- hexagonal Mg6SeS5 (P-62m, no. 189): DFT-LDA (remark: doubtful: it includes the strain energy of another functional's geometry) mixing energy relative to MgSe and MgS in the P63/mmc structure 6.810 meV atom⁻¹